* ordered Ga0.5Al1.5NAs (Pm, monoclinic), neutral gallium-site vacancy, vs. pure elements, 32 atoms/cell: OFR2 (remark: doubtful: it includes the strain energy of another functional's geometry) defect formation enthalpy ΔH_f 2.77 eV
* Cu5Co3 (Fmmm, orthorhombic): DFT (PBEsol) theoretical electronic band gap 0.00 eV
* InY4Se3 (100) (I4/mmm, tetragonal), t_film = 11.6 Å: r2SCAN+rVV10 (remark: doubtful) mean density of states in a window of roughly ±0.2 eV centred on E_F 0.309 states/eV per atom
* NiRh8 (110) (I4/mmm, tetragonal), t_film = 16.9 Å: HSE06 hybrid DFT vacuum work function 5.16 eV
* CoZrSi (100) (P4/nmm, tetragonal), t_film = 13.0 Å: r2SCAN meta-GGA theoretical electronic band gap 0.00 eV
* ordered W0.25Mo0.75Se1.5Te0.5 (Pm, monoclinic), neutral tellurium-site vacancy (next to 2 Mo and 1 W), 24-atom supercell: HSE06 hybrid DFT theoretical widest gap in the density of states around E_F 0.725 eV, theoretical HOMO-LUMO energy gap ΔE_HL 0.725 eV
* NbGe, thin (001)-oriented layer, ca. 10 Å thick: MS-PBEl mean density of states in a window of roughly ±0.2 eV centred on E_F 0.472 states/eV per atom
* Ru4MoTi5 (101) (P4/mmm, tetragonal), t_film = 12.0 Å: MACE-MPA-0 (machine-learned potential) surface energy γ 2.86 J/m²
* Mo2RuCu (P4mm), (110) surface, 4.5 Å film: DFT (PBEsol) (remark: doubtful) mean density of states in a window of roughly ±0.2 eV centred on E_F 0.856 states/eV per atom
* K2TlSbCl6 (R3): HSE06 hybrid DFT theoretical widest gap in the density of states around E_F 3.353 eV, theoretical HOMO-LUMO energy gap ΔE_HL 3.353 eV
* Sn2HfSe6 (R-3, rhombohedral), nanosheet, 1L: rVV10 E_vac − E_CBM 5.96 eV
* Bi3SbS2Se2Te2 (Cm, monoclinic): r2SCAN+D3(BJ) average distance from Sb to its 6 nearest neighbors 2.932 Å, average distance from Bi to its 6 nearest neighbors 2.954 Å
* Pd6AuSb2 (C2/m), neutral Sb vacancy, 36-atom cell, from the pure elements: r2SCAN meta-GGA defect formation enthalpy ΔH_f 1.99 eV
* InPt2Ba2 (C2/c, monoclinic): r2SCAN meta-GGA mean density of states in a window of roughly ±0.2 eV centred on E_F 0.372 states/eV per atom
* Ga4Al3P3As4 (R3m): DFT (PBEsol) heat of formation -0.40 eV atom⁻¹
* CrS2 (R3m), sheet, 1 layer: rMGGAC theoretical direct band gap 0.942 eV
* Ag2CaGeSi (100) (I4mm, tetragonal), t_film = 8.5 Å: HSE03 (remark: doubtful: it includes the strain energy of another functional's geometry) surface energy γ 0.99 J/m²
* Co3MoSi5 (I-4m2, tetragonal), neutral interstitial cobalt, 36-atom supercell: optB88-vdW mean density of states in a window of roughly ±0.4 eV centred on E_F 0.276 states/eV per atom
* ordered SnS1.5Se0.25Te0.25 (R3m, rhombohedral), neutral tellurium on the sulfur site (site 1 of 2), vs. pure elements, 24 atoms/cell: HSE06 hybrid DFT (remark: doubtful: it includes the strain energy of another functional's geometry) defect formation enthalpy ΔH_f 0.68 eV
* SnFe2U2 (P4/mbm, tetragonal), indium substituting for tin, with 25% indium: r2SCAN meta-GGA lattice constant a 7.258 Å, lattice parameter c 3.309 Å, average distance from the impurity site to the 14 nearest atoms 3.100 Å, relative change in mean atomic volume -0.073 %
* Y8P3S4 (C2/m, monoclinic), neutral yttrium-site vacancy (next to 3 P and 3 S), vs. pure elements, 30 atoms/cell: r2SCAN meta-GGA (remark: doubtful) defect formation enthalpy ΔH_f 3.42 eV
* Ba4SSe3 (R-3m), neutral Se-on-S antisite, 32-atom cell: DD-PBE0 theoretical widest gap in the density of states around E_F 3.304 eV, theoretical HOMO-LUMO energy gap ΔE_HL 3.304 eV
* ZnRu3Si2 (101) (P4/mmm, tetragonal), t_film = 11.1 Å: MS-PBEl vacuum work function 4.31 eV
* RuTiSrBaO6 (F-43m, cubic): MS-PBEl mean density of states in a window of roughly ±0.4 eV centred on E_F 0.233 states/eV per atom, spin polarisation near the Fermi level -88.88 %, largest local spin magnetic moment μ_spin 1.390 μB
* HgIn2PbCl4 (C2/m), Sn substituting for In, 1 in 6: SevenNet-l3i5 (machine-learned potential) substitutional energy 0.54 eV
* indium phosphide (001) (P42/mnm, tetragonal), t_film = 14.6 Å: r2SCAN+D3(BJ) VBM depth below vacuum 5.31 eV [measured: InP (F-43m): ionisation energy 5.7 eV (sum of gap and electron affinity)]
* AgPt9Ta2 (P4/mmm, tetragonal), neutral platinum-site vacancy (site 3 of 4), 24-atom supercell: revTPSS mean density of states in a window of roughly ±0.4 eV centred on E_F 0.453 states/eV per atom
* Sc6Sn2N (Fm-3m): MACE-MPA-0 (machine-learned potential) wavenumber of the lowest-lying optical phonon at the Brillouin zone centre (negative if imaginary) 103.7 cm^-1
* Ag3Au (010) (C2/m, monoclinic), t_film = 5.7 Å: DFT (PBEsol) theoretical electronic band gap 0.00 eV
* SnPb3S4 (Pmn21, orthorhombic), nitrogen substituting for sulfur (site 2 of 3), site fraction 1/16: SCAN (remark: doubtful: it includes the strain energy of another functional's geometry) substitutional energy 2.98 eV
* Ti4AlC2S (P-6m2), neutral Ti vacancy (site 1 of 2), 32-atom cell: r2SCAN meta-GGA mean density of states in a window of roughly ±0.4 eV centred on E_F 0.372 states/eV per atom
* Al7Zn2Y3 (R-3m, rhombohedral), neutral zinc on the aluminum site (6-fold site), vs. pure elements, 48 atoms/cell: r2SCAN+SOC defect formation enthalpy ΔH_f -0.03 eV